Calculations on neutral O_i in MgMnAu14 (P4/mmm, No. 123) (32-atom supercell) with r2SCAN+rVV10 (remark: doubtful) yield a net spin moment of the cell of 9.238 μB.
With r²SCAN, we obtain for Zr_Mo (site 2 of 2) in alpha-nickel molybdate (C2/m, No. 12) (on 1 of 4 sublattice sites) a net spin moment of the cell of 6 μB and a largest spin moment on one atom of 1.648 μB.
Calculations on In_Zn in Cu2ZnSiSe2Te2 (C2, No. 5) (25% In substitution) with PBEsol+D3(BJ) (remark: doubtful) yield a net spin moment of the cell of 0.167 μB and a largest spin moment on one atom of 0.046 μB.
Calculations on neutral Al_Se in AlSeAt (C2/m, No. 12) (36-atom supercell) with rVV10 yield a net spin moment of the cell of 1 μB and a largest spin moment on one atom of 0.154 μB.
Calculations on Hg_Na in Cs2NaLi3As2 (Pm, No. 6) (on 1 of 4 sublattice sites) with GGA-PBEsol (remark: doubtful) yield a net spin moment of the cell of 0.248 μB and a largest spin moment on one atom of 0.027 μB.
With GGA-PBEsol, we obtain for Pt substituting for Ru in Ru2Co3Cu5 (P-6m2) (25% Pt) (remark: doubtful) a net spin moment of the cell of 7.779 μB.
With PBEsol+D3, we obtain for P_C (next to 3 H) in H6NC2OCl (P2_1/m, No. 11) (on 1 of 8 sublattice sites) a net spin moment of the cell of 1 μB and a largest spin moment on one atom of 0.142 μB.
Calculations on neutral V_Br (1-fold site) in NbOBr3 (niobium oxytribromide) (P-42_1m, No. 113) (40-atom supercell) with rVV10 yield a net spin moment of the cell of 1 μB and a largest spin moment on one atom of 0.221 μB.
Calculations on neutral V_Ga (site 1 of 3) in Ga3AlN3P (Pm, No. 6) (32-atom supercell) with revPBE0 (remark: doubtful) yield a net spin moment of the cell of 0.500 μB and a largest spin moment on one atom of 0.192 μB.
With r2SCAN+D3(BJ)-ATM, we obtain for a neutral Li interstitial in MgLu2TiO6 (P21/c) (40-atom cell) a net spin moment of the cell of 1 μB and a largest spin moment on one atom of 0.503 μB.
With GGA-PBEsol, we obtain for Ni substituting for Ag in Ag2CO3 (P21/m) (1 in 12) a net spin moment of the cell of 1 μB and a largest spin moment on one atom of 0.729 μB.
Calculations on a neutral O vacancy (next to 2 Ga and 1 W) in Ga2MnWO8 (Cmmm) (24-atom cell) with N12 yield a net spin moment of the cell of 6 μB and a largest spin moment on one atom of 2.800 μB.
With GGA-PBEsol, we obtain for Li_Sn in columbite-type tin dioxide (on 1 of 16 sublattice sites) a net spin moment of the cell of 3 μB and a largest spin moment on one atom of 0.452 μB.
With PBEsol+SOC, we obtain for Ag_Ni in Ni2SiO4 (nickel orthosilicate) (Fd-3m, No. 227) (on 1 of 8 sublattice sites) (remark: doubtful: the moment doesn't fit the electron count, so bands are partly filled on this k-mesh) a net spin moment of the cell of 14.41 μB, a largest spin moment on one atom of 1.556 μB and a largest orbital moment on one atom, in size of 0.146 μB.
With r2SCAN+D4, we obtain for As_Te (site 3 of 5) in a sheet of In2Ga4Te5Se (on 1 of 15 sublattice sites) (remark: doubtful) a net spin moment of the cell of 0.500 μB and a largest spin moment on one atom of 0.063 μB.
Calculations on Ag substituting for Zn (next to 4 S) in Zn6S5Se (C222) (1 in 12) with BEEF-vdW (remark: doubtful) yield a net spin moment of the cell of 0.191 μB and a largest spin moment on one atom of 0.035 μB.
With DFT-LDA, we obtain for neutral V_Ga (site 4 of 5) in In2Ga5Sb7 (R3m, No. 160) (42-atom supercell) (remark: doubtful: the moment doesn't fit the electron count, so bands are partly filled on this k-mesh) a net spin moment of the cell of 0.758 μB and a largest spin moment on one atom of 0.187 μB.
With HSEsol, we obtain for vanadium substituting for titanium in Y2TiInN (P4/mmm, No. 123) (16.7% V substitution) a net spin moment of the cell of 11.98 μB and a largest spin moment on one atom of 2.191 μB.
Calculations on Cl_S (site 3 of 3) in ZrPtS3Se (P3m1, No. 156) (on 1 of 12 sublattice sites) with vdW-DF-cx (remark: doubtful) yield a net spin moment of the cell of 0.331 μB and a largest spin moment on one atom of 0.063 μB.
Calculations on neutral Pb_Te (next to 6 Pb) in MgPb3Se2Te2 (R3m, No. 160) (32-atom supercell) with r2SCAN+rVV10 (remark: doubtful: the moment doesn't fit the electron count, so bands are partly filled on this k-mesh) yield a net spin moment of the cell of 1.852 μB and a largest spin moment on one atom of 0.521 μB.
Calculations on Co_Ni in CaNi3Cu2 (P6/mmm, No. 191) (on 1 of 18 sublattice sites) with r2SCAN+rVV10 (remark: doubtful) yield a net spin moment of the cell of 5.443 μB.
With GGA-PBEsol, we obtain for Fe_Al (4-fold site) in theta-aluminum oxide (C2/m, No. 12) (on 1 of 16 sublattice sites) a net spin moment of the cell of 5 μB and a largest spin moment on one atom of 3.651 μB.
With r²SCAN, we obtain for neutral V_Fe in FeCo3 (R-3m, No. 166) (36-atom supercell) (remark: doubtful) a net spin moment of the cell of 72.11 μB.
With HSE, we obtain for N substituting for O (4-fold site) in Ca2ScMoO6 (C2/m) (16.7% N) a net spin moment of the cell of 0.000 μB and a largest spin moment on one atom of 0.000 μB.